{"compound": "ZB indium monophosphide", "system": "V_In–S_P pair, in the q = -2 charge state", "method": "r2SCAN", "P Bader charge averaged over 3 atoms located 2.9 Å from the center of the defect [e]": -0.66, "In Bader charge averaged over 3 atoms located 3.2 Å from the center of the defect [e]": 0.90, "In Bader charge averaged over 2 atoms located 4.2 Å from the center of the defect [e]": 0.79, "In Bader charge averaged over 4 atoms located 4.3 Å from the center of the defect [e]": 0.79, "In Bader charge averaged over 3 atoms located 5.1 Å from the center of the defect [e]": 0.79}